{"compound": "dhcp Co (0001) surface", "system": "9.9 Å film", "method": "DFT (r2SCAN)", "net moment [μB per atom]": 1.80}